Calculated properties

Ag₃CuPd₃O₈ [C2/m]
functional: r2SCAN+U
nearest neighbours (Cu–O): 1.94 Å
nearest neighbours (Pd–O): 2.01 Å
nearest neighbours (Ag–O): 2.07 Å

Y₃Rh₇Cu₂ [R3̄m]
functional: r2SCAN
permittivity at 633 nm (ε1): -10
permittivity at 633 nm (ε2): 26

CrRh4Ga3 [R-3m]
functional: r2SCAN
shear modulus: 85.3 GPa
Young's modulus: 225 GPa
Poisson ratio: 0.32
density: 10.3 g/cm³
hydrostatic bulk modulus: 206 GPa
universal anisotropy index: 0.35

Co4Zn3 [I4/mmm]
functional: r2SCAN
net magnetic moment: 0.9 μB per atom

LiBaB₃S₆ [Cc]
functional: r2SCAN
hole mass (at 6° from the normal to the bc plane): 1.7 m_e
hole mass (along b): 2.6 m_e
hole mass (at 6° from c): 10 m_e

La₂GaSbO₇ [Imma]
functional: r2SCAN shifted to the HSE06 gap
refractive index at long wavelengths: 2.00
electronic permittivity: 3.98
refractive index at 589 nm: 2.03
birefringence at long wavelengths: 0.027
birefringence at 589 nm: 0.029
Abbe number: 37

Ba2Pd6BP [R-3m]
functional: r2SCAN
states at the Fermi level per eV per atom of its element (Ba 5d): 0.30
states at the Fermi level per eV per atom of its element (Pd 4d): 0.26
states at the Fermi level per eV per atom of its element (B 2p): 0.55
states at the Fermi level per eV per atom of its element (P 3p): 0.48

Rb₂PoBr₆ [I4/m]
functional: r2SCAN+rVV10
nearest neighbours (Po–Br): 2.76 Å
nearest neighbours (Rb–Br): 3.55 Å